First-principles data

rev-vdW-DF2 gives Cu(dmap)2 adsorbed on Al-terminated θ-CuAl2(001) precovered with 5.5 C2H5 per nm² (1.83 nm² cell, dmap: 1-dimethylamino-2-propoxide) (remark: the surface itself rearranges; the layer rearranges into a higher form than its reference, and a lower one may exist; an adsorbed state may be short-lived; it may split as it lands) a shortest adsorbate-to-substrate Cu–Al bond distance of 2.45 Å, a shortest adsorbate-to-substrate O–Al bond distance of 1.84 Å, a longest C-C bond length in the adsorbate of 1.55 Å, an adsorbate Cu–O bond length of 2.18 Å, an adsorbate C–O bond length of 1.46 Å and a longest intra-adsorbate C-N bond length of 1.48 Å.